DFT results

We ran transition-state theory on RPBE//r2SCAN+rVV10 on the reaction AsH2C(CH3)3(g) → AsHC(CH3)3* + H* (dissociative adsorption) at the two atoms of one dimer (bare Ge and bare Ge) on clean Ge(001)-2×1 (2.56 nm² cell) (remark: r2SCAN+rVV10 missed its lab check on barriers) and found that its base-10 logarithm of the rate constant (s⁻¹) at 300 °C, with the adsorbed state as the initial state is 7.3, its base-10 logarithm of the rate constant (s⁻¹) at 400 °C, with the adsorbed state as the initial state is 8.1 and its base-10 logarithm of the rate constant (s⁻¹) at 500 °C, with the adsorbed state as the initial state is 8.7.

When the ligand transfer O* + TiF4 → O-TiF3* + F*, which hands F to a top Hf atom (originally bonded to 6 O) on adsorbate-free m-HfO2(-111) (simulation cell with a 1.31 nm² cross-section parallel to the surface) is calculated with transition-state theory on r2SCAN+rVV10 (remark: not checked against measurements; a higher saddle may lie on the way; the barrier may be largely the molecule's release from another site), the base-10 logarithm of the forward rate constant in s⁻¹ at 150 °C, with the adsorbed state as the initial state is 9.6, the base-10 logarithm of the forward rate constant in s⁻¹ at 250 °C, with the adsorbed state as the initial state is 10.4 and the base-10 logarithm of the forward rate constant in s⁻¹ at 350 °C, with the adsorbed state as the initial state is 11.0.

When the etch step (*Si)2SiF2 + HF(g) + NH3(g) → (*Si)SiF3 + *SiH + NH3(g) (HF breaking the Si-Si back bond, with NH3 as the proton's relay; once the site has reacted with 1 HF) on Si(100)-(2×1):H with one H on each dimer atom (simulation cell with a 1.18 nm² cross-section parallel to the surface) is calculated with transition-state theory on r2SCAN+rVV10 (remark: this method missed its lab check on barriers), the base-10 logarithm of the forward rate constant in s⁻¹ at 25 °C, with the adsorbed state as the initial state is 3.8, the base-10 logarithm of the forward rate constant in s⁻¹ at 250 °C, with the adsorbed state as the initial state is 7.2 and the base-10 logarithm of the forward rate constant in s⁻¹ at 600 °C, with the adsorbed state as the initial state is 9.0.

We ran transition-state theory on rev-vdW-DF2//r2SCAN+rVV10 on the reaction Ga-O-H* + HfCl4 → Ga-O-HfCl3* + HCl (next cycle's ligand exchange; following O-H* + GaMe3 → O-GaMe2* + CH4 and then O-GaMe2* + H2O → O-GaMe(OH)* + CH4 and then O-GaMe(OH)* + H2O → O-Ga(OH)2* + CH4; the grafted Ga is bonded to one O and one OH of the surface) on hydroxylated α-cristobalite SiO2(101) with 4.9 single silanols per nm² (cell cross-section 1.63 nm² parallel to the surface) (remark: r2SCAN+rVV10 missed its lab check on barriers; the products lie above the transition state) and found that its base-10 logarithm of the rate constant (s⁻¹) at 100 °C, with the adsorbed state as the initial state is 1.5, its base-10 logarithm of the rate constant (s⁻¹) at 200 °C, with the adsorbed state as the initial state is 4.0, its base-10 logarithm of the rate constant (s⁻¹) at 300 °C, with the adsorbed state as the initial state is 5.6 and its base-10 logarithm of the rate constant (s⁻¹) at 400 °C, with the adsorbed state as the initial state is 6.8.

When the reaction H* + H* → H2(g) (recombinative desorption) at neighbouring atoms of two dimers in one row (Si-H and Si-H) on hydrogen-covered silicon (001)-2×1 surface with a single subsurface gallium atom immediately under the reacting site (cell cross-section 2.36 nm² parallel to the surface) is calculated with transition-state theory on rev-vdW-DF2//r2SCAN+rVV10 (remark: r2SCAN+rVV10 missed its lab check on barriers), the log₁₀ of the first-order rate constant for barrier crossing at 400 °C, in s⁻¹ is 0.0, the log₁₀ of the first-order rate constant for barrier crossing at 600 °C, in s⁻¹ is 3.1, the log₁₀ of the first-order rate constant for barrier crossing at 800 °C, in s⁻¹ is 5.0 and the log₁₀ of the first-order rate constant for barrier crossing at 1000 °C, in s⁻¹ is 6.3.

We ran transition-state theory on RPBE//r2SCAN+rVV10 on the reaction O-AlMe(OiPr)* → O-AlHMe* + Me2C=O (β-hydride elimination; following O-H* + AlMe2(OiPr) → O-AlMe(OiPr)* + CH4; the grafted Al is bonded to one O and one OH of the surface) on α-phase Al2O3(0001) surface after hydroxylation, with an areal density of bridging OH of 15.3 nm⁻² (cell cross-section 1.37 nm² parallel to the surface) (remark: not checked against measurements; a lower path may exist; the products lie above the transition state) and found that its log₁₀ of the first-order rate constant for barrier crossing at 100 °C, in s⁻¹ is -15.8, its log₁₀ of the first-order rate constant for barrier crossing at 200 °C, in s⁻¹ is -9.6, its log₁₀ of the first-order rate constant for barrier crossing at 300 °C, in s⁻¹ is -5.5 and its log₁₀ of the first-order rate constant for barrier crossing at 400 °C, in s⁻¹ is -2.7.

We ran transition-state theory on ωB97M-V//r2SCAN+rVV10 on the etch step (*N)2(*NH)Si(NH2) + HF(g) + NH3(g) → (*N)2SiF(NH2)···*NH2 + NH3(g) (HF adding across the Si-N back bond (to *NH), with NH3 as the proton's relay) on beta-Si3N4 (0001) surface bearing 6.0 NH2 and 6.0 NH per nm² (simulation cell with a 1.50 nm² cross-section parallel to the surface) (remark: r2SCAN+rVV10 missed its lab check on barriers; a lower path may exist) and found that its base-10 logarithm of the forward rate constant in s⁻¹ at 25 °C, with the adsorbed state as the initial state is -15.0, its base-10 logarithm of the forward rate constant in s⁻¹ at 250 °C, with the adsorbed state as the initial state is -3.7 and its base-10 logarithm of the forward rate constant in s⁻¹ at 600 °C, with the adsorbed state as the initial state is 2.3.

We ran transition-state theory on HSE06-D3(BJ)//r2SCAN+rVV10 on the reaction Al (adatom) + As (top layer) → Al (top layer) + As (adatom) (an adatom's exchange into the top layer) on clean Si(001)-2×1, with its top layer of As (2.36 nm² cell) (remark: not checked against measurements; a lower path may exist) and found that its log₁₀ of the first-order rate constant for barrier crossing at 400 °C, in s⁻¹ is 1.1, its log₁₀ of the first-order rate constant for barrier crossing at 600 °C, in s⁻¹ is 3.7, its log₁₀ of the first-order rate constant for barrier crossing at 800 °C, in s⁻¹ is 5.3 and its log₁₀ of the first-order rate constant for barrier crossing at 1000 °C, in s⁻¹ is 6.4.

We ran transition-state theory on HSE06-D3(BJ)//r2SCAN+rVV10 on the reaction SiH2Cl2(g) → SiHCl2* + H* (dissociative adsorption; SiHCl2 goes to the Ge atom and H to the Si atom) at neighbouring atoms of two dimers in one row (bare Si and bare Ge) on unpassivated, adsorbate-free Si(001) surface, 2×1 (cell cross-section 2.36 nm² parallel to the surface) (remark: r2SCAN+rVV10 missed its lab check on barriers; the path was followed in a higher electronic state) and found that its base-10 logarithm of the rate constant (s⁻¹) at 800 °C, with the adsorbed state as the initial state is 9.8 and its base-10 logarithm of the rate constant (s⁻¹) at 1000 °C, with the adsorbed state as the initial state is 10.1.

When the etch step HF(g) → F (on 1 Ru) + H (on 1 O) (HF splitting its H-F bond, starting over Ru and O) on Ru(0001), with a quarter layer of O in hcp hollows (2×2) (simulation cell with a 1.01 nm² cross-section parallel to the surface) is calculated with transition-state theory on r2SCAN+rVV10 (remark: not checked against measurements), the base-10 logarithm of the forward rate constant in s⁻¹ at 25 °C, with the adsorbed state as the initial state is 10.5, the base-10 logarithm of the forward rate constant in s⁻¹ at 250 °C, with the adsorbed state as the initial state is 11.4 and the base-10 logarithm of the forward rate constant in s⁻¹ at 600 °C, with the adsorbed state as the initial state is 11.8.

When the reaction NH2* + H* → NH3(g) (recombinative desorption) at two neighbouring top atoms (Sc-NH2 and Ga-H) on H-passivated GaN(0001), except at the reaction site (θ_H = 0.75 ML, cell area 1.05 nm²) is calculated with transition-state theory on rev-vdW-DF2//r2SCAN+rVV10 (remark: r2SCAN+rVV10 missed its lab check on barriers; the products lie above the transition state; the surface rearranged as it relaxed), the log₁₀ of the first-order rate constant for barrier crossing at 700 °C, in s⁻¹ is 4.1, the log₁₀ of the first-order rate constant for barrier crossing at 900 °C, in s⁻¹ is 5.8 and the log₁₀ of the first-order rate constant for barrier crossing at 1100 °C, in s⁻¹ is 7.0.

We ran transition-state theory on rev-vdW-DF2//r2SCAN+rVV10 on the reaction Al (second layer) + Si (top layer) → Al (top layer) + Si (second layer) (direct exchange between the top two layers; the two bonded atoms swap places directly, with no adatom or vacancy to help) on unpassivated, adsorbate-free Si(001) surface, 2×1 (cell cross-section 2.36 nm² parallel to the surface) (remark: not checked against measurements) and found that its log₁₀ of the first-order rate constant for barrier crossing at 400 °C, in s⁻¹ is 4.3, its log₁₀ of the first-order rate constant for barrier crossing at 600 °C, in s⁻¹ is 6.5, its log₁₀ of the first-order rate constant for barrier crossing at 800 °C, in s⁻¹ is 7.8 and its log₁₀ of the first-order rate constant for barrier crossing at 1000 °C, in s⁻¹ is 8.8.

We ran transition-state theory on RPBE//r2SCAN+rVV10 on the etch step *Re + *Cl → ReCl(g) (the Re is an adatom, and takes Cl from the terrace) on Re(0001) at a terrace loading of 1.0 Cl/nm² (simulation cell with a 1.05 nm² cross-section parallel to the surface) (remark: not checked against measurements; the products lie above the transition state) and found that its log10 of the barrier-crossing rate constant in s⁻¹ at 25 °C is 3.6, its log10 of the barrier-crossing rate constant in s⁻¹ at 250 °C is 7.7 and its log10 of the barrier-crossing rate constant in s⁻¹ at 600 °C is 9.9.

We ran transition-state theory on rev-vdW-DF2//r2SCAN+rVV10 on the reaction Pb (adatom) + Si (top layer) → Pb (top layer) + Si (adatom) (an adatom's exchange into the top layer) on clean Si(001)-2x1 with its in-plane lattice constant changed by −1.5% (cell cross-section 2.29 nm² parallel to the surface) (remark: not checked against measurements; a higher saddle may lie on the way; a structure isn't fully relaxed) and found that its log₁₀ of the first-order rate constant for barrier crossing at 400 °C, in s⁻¹ is 3.1, its log₁₀ of the first-order rate constant for barrier crossing at 600 °C, in s⁻¹ is 5.3, its log₁₀ of the first-order rate constant for barrier crossing at 800 °C, in s⁻¹ is 6.8 and its log₁₀ of the first-order rate constant for barrier crossing at 1000 °C, in s⁻¹ is 7.7.

We ran transition-state theory on rev-vdW-DF2//r2SCAN+rVV10 on the etch step *TiF3 + *F → TiF4(g) (the Ti is an adatom, and takes F from the terrace) on Ti(0001) with 0.8 F per nm² on its terrace (1.19 nm² cell) (remark: not checked against measurements; a higher saddle may lie on the way; its electronic state is in doubt; r2SCAN+rVV10's magnetism here may be an artefact; the products lie above the transition state) and found that its log10 of the barrier-crossing rate constant in s⁻¹ at 25 °C is 2.3, its log10 of the barrier-crossing rate constant in s⁻¹ at 250 °C is 6.9 and its log10 of the barrier-crossing rate constant in s⁻¹ at 600 °C is 9.4.

We ran transition-state theory on RPBE//r2SCAN+rVV10 on the reaction Zn (adatom) + In (top layer) → Zn (top layer) + In (adatom) (an adatom's exchange into the top layer) on clean (11-20) face of InN (cell cross-section 1.40 nm² parallel to the surface) (remark: not checked against measurements) and found that its log₁₀ of the first-order rate constant for barrier crossing at 400 °C, in s⁻¹ is 3.5, its log₁₀ of the first-order rate constant for barrier crossing at 550 °C, in s⁻¹ is 5.2 and its log₁₀ of the first-order rate constant for barrier crossing at 700 °C, in s⁻¹ is 6.4.

When the etch step *PtF4 + *F → PtF5(g) (the Pt is an adatom, and takes F from the terrace) on Pt(111) at a terrace loading of 8.4 F/nm² (simulation cell with a 1.07 nm² cross-section parallel to the surface) is calculated with transition-state theory on RPBE//r2SCAN+rVV10 (remark: not checked against measurements; a higher saddle may lie on the way; its electronic state is in doubt; the products lie above the transition state), the log10 of the barrier-crossing rate constant in s⁻¹ at 25 °C is 7.0, the log10 of the barrier-crossing rate constant in s⁻¹ at 250 °C is 9.4 and the log10 of the barrier-crossing rate constant in s⁻¹ at 600 °C is 10.7.

When the reaction AsH2C(CH3)3(g) → AsHC(CH3)3* + H* (dissociative adsorption; AsHC(CH3)3 goes to the Ga atom and H to the As atom) at a threefold atom at the trench's edge and the dimer atom that it bears (bare Ga and bare As) on clean GaAs(001)(2×4)-β2 (cell cross-section 2.55 nm² parallel to the surface) is calculated with transition-state theory on rev-vdW-DF2//r2SCAN+rVV10 (remark: r2SCAN+rVV10 missed its lab check on barriers), the base-10 logarithm of the rate constant (s⁻¹) at 400 °C, with the adsorbed state as the initial state is 5.8, the base-10 logarithm of the rate constant (s⁻¹) at 550 °C, with the adsorbed state as the initial state is 7.1 and the base-10 logarithm of the rate constant (s⁻¹) at 700 °C, with the adsorbed state as the initial state is 8.0.

We ran transition-state theory on RPBE//r2SCAN+rVV10 on the reaction HfCl3* → HfCl2* + Cl* (further dissociation; following HfCl4 → HfCl3* + Cl*; the grafted Hf is bonded to two O of the surface) on monoclinic-phase ZrO2(-111) with no adsorbates (cell cross-section 1.33 nm² parallel to the surface) (remark: not checked against measurements) and found that its log₁₀ of the first-order rate constant for barrier crossing at 100 °C, in s⁻¹ is 1.9, its log₁₀ of the first-order rate constant for barrier crossing at 200 °C, in s⁻¹ is 4.1, its log₁₀ of the first-order rate constant for barrier crossing at 300 °C, in s⁻¹ is 5.6 and its log₁₀ of the first-order rate constant for barrier crossing at 400 °C, in s⁻¹ is 6.7.

When the etch step *NbBr + *Br → NbBr2(g) (the Nb is an adatom, and takes Br from the terrace) on Nb(110) with 0.8 Br per nm² on its terrace (1.23 nm² cell) is calculated with transition-state theory on RPBE//r2SCAN+rVV10 (remark: not checked against measurements; its electronic state is in doubt; the products lie above the transition state), the log10 of the barrier-crossing rate constant in s⁻¹ at 25 °C is 7.9, the log10 of the barrier-crossing rate constant in s⁻¹ at 250 °C is 10.0 and the log10 of the barrier-crossing rate constant in s⁻¹ at 600 °C is 11.1.

We ran transition-state theory on HSE06-D3(BJ)//r2SCAN+rVV10 on the reaction O-H* + InMe3 → O-InMe2* + CH4 (first ligand exchange) on hydroxylated bixbyite In2O3(111), with 3.4 bridging OH per nm² (1.78 nm² cell) (remark: r2SCAN+rVV10 missed its lab check on barriers) and found that its base-10 logarithm of the rate constant (s⁻¹) at 100 °C, with the adsorbed state as the initial state is 2.5, its base-10 logarithm of the rate constant (s⁻¹) at 200 °C, with the adsorbed state as the initial state is 4.8, its base-10 logarithm of the rate constant (s⁻¹) at 300 °C, with the adsorbed state as the initial state is 6.2 and its base-10 logarithm of the rate constant (s⁻¹) at 400 °C, with the adsorbed state as the initial state is 7.2.

When the reaction Ge (adatom) + Sb (top layer) → Ge (top layer) + Sb (adatom) (an adatom's exchange into the top layer) on clean Si(001)-(2×1) with its surface layer replaced by Sb (cell cross-section 2.36 nm² parallel to the surface) is calculated with transition-state theory on HSE06-D3(BJ)//r2SCAN+rVV10 (remark: not checked against measurements), the log₁₀ of the first-order rate constant for barrier crossing at 400 °C, in s⁻¹ is 5.0, the log₁₀ of the first-order rate constant for barrier crossing at 600 °C, in s⁻¹ is 6.7, the log₁₀ of the first-order rate constant for barrier crossing at 800 °C, in s⁻¹ is 7.8 and the log₁₀ of the first-order rate constant for barrier crossing at 1000 °C, in s⁻¹ is 8.5.

When the reaction CH3* + H* → CH2* + H2(g) (elimination from an adsorbed fragment; the group's H leaves with the other site's H, and its C atom bonds to that site) at an atom of a step's edge and the lower terrace's nearest (Si-CH3 and C-H) on otherwise H-covered 4H-SiC(000-1) with bilayer steps (2.62 nm² cell) is calculated with transition-state theory on rev-vdW-DF2//r2SCAN+rVV10 (remark: not checked against measurements), the log₁₀ of the first-order rate constant for barrier crossing at 1100 °C, in s⁻¹ is -0.6, the log₁₀ of the first-order rate constant for barrier crossing at 1350 °C, in s⁻¹ is 1.8 and the log₁₀ of the first-order rate constant for barrier crossing at 1600 °C, in s⁻¹ is 3.6.

We ran transition-state theory on rev-vdW-DF2//r2SCAN+rVV10 on the etch step *MoOF + *F → MoOF2(g) (the Mo is an adatom, and takes F from the terrace) on Mo(110) at a terrace loading of 8.0 F/nm² (simulation cell with a 1.12 nm² cross-section parallel to the surface) (remark: not checked against measurements; a lower path may exist; other bonds change too; the products lie above the transition state) and found that its log10 of the barrier-crossing rate constant in s⁻¹ at 25 °C is -2.3, its log10 of the barrier-crossing rate constant in s⁻¹ at 250 °C is 4.4 and its log10 of the barrier-crossing rate constant in s⁻¹ at 600 °C is 8.0.